Simulation summary

rutile (titania), nickel substituting for titanium (Ni_Ti), charge +2, spin 1, about Cs symmetry, nucleus: Ti with 6 O at 1.81 to 2.20 Å, 2.2 Å from the atom with the most spin | HSE (remark: not checked against measurements; a lower, rearranged state exists; the ground state is unsure; the sign means little, as η is near 1) | quadrupole coupling constant eQV_zz/h for titanium-47: -29.6 MHz | asymmetry parameter η: 0.95